Computed values

According to r²SCAN, Hf4Ir3Cu intermetallic in I4/mmm, #139 has a reflectance (450 nm) of 37 %, a reflectance (550 nm) of 49 %, a reflectance (633 nm) of 54 % and a reflectance (650 nm) of 55 %. At the r²SCAN level, ZrAuInGa intermetallic in Pmmm, #47 shows an elastic constant (C11) of 177 GPa, an elastic constant (C12) of 92.2 GPa, an elastic constant (C13) of 96.7 GPa, an elastic constant (C22) of 180 GPa, an elastic constant (C23) of 74.3 GPa and an elastic constant (C33) of 164 GPa. According to r²SCAN, the tantalum zinc boride Ta4ZnB in P4/mcc, #124 has a states at the Fermi level per eV per atom of its element (Ta 5d) of 0.61, a states at the Fermi level per eV per atom of its element (Zn 3d) of 0.031 and a states at the Fermi level per eV per atom of its element (B 2p) of 0.086. According to r2SCAN+rVV10, FeSe2F2 in Cmmm, #65 has a nearest neighbours (Fe–F) of 1.92 Å and a nearest neighbours (Se–Se) of 2.48 Å. At the r²SCAN level, the nickel copper silicide Ni9CuSi2 in P4/mmm, #123 shows a nearest neighbours (Ni–Si) of 2.41 Å, a nearest neighbours (Ni–Ni) of 2.44 Å and a nearest neighbours (Ni–Cu) of 2.46 Å. At the r2SCAN+rVV10 level, C16H11ClOSe in P-1 shows a field gradient Vzz (Cl) of 34.3 ×10²¹ V/m², a field gradient's asymmetry (Cl) of 0.13, a quadrupole coupling size (Cl) of 67.8 MHz and a highest NQR line (Cl) of 34.0 MHz. At the r²SCAN level, BaAu4Zn2 intermetallic in I4/mmm, #139 shows a mean interband ε2 from 800 to 2500 nm of 32. According to r2SCAN+U shifted to the HSE06 gap, the yttrium vanadium fluoride YVF7 in P21/c, #14 has a refractive index at long wavelengths of 1.56, an electronic permittivity of 2.44, a refractive index at 589 nm of 1.58, a birefringence at long wavelengths of 0.058, a birefringence at 589 nm of 0.063 and a Abbe number of 45. According to r2SCAN+rVV10, K6OSe2 in P-3m1, #164 has an electron mass (in the ab plane) of 0.36 m_e and an electron mass (along c) of 0.34 m_e. According to r2SCAN+rVV10, NaTlHg2Cl8 in P-1 has a mean Bader charge (Na) of 0.88 e, a mean Bader charge (Tl) of 1.39 e, a mean Bader charge (Hg) of 0.94 e and a mean Bader charge (Cl) of -0.52 e. According to r²SCAN, LaMgZn2Ge2 in P-3m1 has a permittivity at 633 nm (ε1) of 2.0 and a permittivity at 633 nm (ε2) of 21. According to r2SCAN+rVV10, the tantalum nickel telluride TaNiTe2 in P3m1, #156 has an energy of formation of -0.36 eV per atom.